First-principles data

| Crystal | Space group | System | Theory | Remark | Surface energy [J/m²] | observed |
|---|---|---|---|---|---|---|
| B1 gallium monophosphide | - | (001)-oriented surface, 7.6 Å film | r²SCAN | - | 0.52 | GaP (zinc-blende, F-43m): surface energy = 1.9 J/m² ((110) face) |
| monoclinic Ag₆ZnGa₅ | C2/m | (010)-oriented surface, 8.7 Å film | PET-OMAD-S (machine-learned potential) | - | 0.86 | - |
| triclinic Au₃Ge₂ | P1̄ | (010)-oriented surface, 10.5 Å film | r²SCAN | - | 0.52 | - |
| rhombohedral VTa₂NbC₄ | R3m | (112̄0)-oriented surface, 4.6 Å film | r²SCAN+SOC | doubtful: it includes the strain energy of another functional's geometry | 3.44 | - |
| Au7Cu2 | P-62m | (10-10) surface, 20.0 Å film | HSE06 | doubtful: it includes the strain energy of another functional's geometry | 1.03 | - |
| tetragonal BaRhGe₃ | I4mm | (100)-oriented surface, 11.3 Å film | WC | doubtful: it includes the strain energy of another functional's geometry | 0.91 | - |
| YNi2Al2 | I4/mmm | (100) surface, 8.1 Å film | PBEsol | - | 1.63 | - |
| CsCl-type LuCd | Pm3̄m | (110)-oriented surface, 15.3 Å film | HSE06 | doubtful: it includes the strain energy of another functional's geometry | 1.14 | - |
| TiNiAg | I4mm | (110) surface, 8.9 Å film | LDA | doubtful: it includes the strain energy of another functional's geometry | 2.07 | - |
| monoclinic YBiO₄ | C2/c | (010)-oriented surface, 16.6 Å film | vdW-DF3-opt2 | doubtful: it includes the strain energy of another functional's geometry | 1.45 | - |
| rhombohedral NiAu₄Sn₁₀ | R3̄m | (0001)-oriented surface, 19.9 Å film | SOGGA | doubtful: it includes the strain energy of another functional's geometry | 0.49 | - |
| orthorhombic Li₉BiSb₂ | Immm | (001)-oriented surface, 20.8 Å film | r²SCAN | - | 0.57 | - |